DFT results

Compound & Symmetry & System & experiment & Method & Calculated VBM–CBM gap [eV] \\
\hline
Ge$_{5}$Si & Imm2 & under biaxial strain of -0.75% in the (001) plane & - & GFN1-xTB (tight binding) & 0.17 \\
W3Ag & P2/m & +3% biaxial strain in the (010) plane, other dimensions held & - & DFT (PBE) & 0.00 \\
InAu$_{3}$Pd & P3m1 & - & - & DFT (PBE) & 0.00 \\
ordered Sn$_{0.25}$Si$_{0.25}$Ge$_{0.5}$ & Pm & - & - & PW91 & 0.00 \\
Cd5ZnS6 & R3 & on the lattice of Cd5ZnSe6 & - & HSE06@PBE & 1.85 \\
Sr$_{2}$N & R$\bar{3}$m & -0.5% uniaxial deformation along [0001] & - & DFT (PBE) & 0.00 \\
NbTaO$_{5}$ & Pm & - & - & DFT (LDA) & 1.90 \\
wurtzite BN & - & - & BN (hexagonal, P63/mmc): band gap 5.97 eV (single crystal) & GW (G0W0@PBE) & 6.72 \\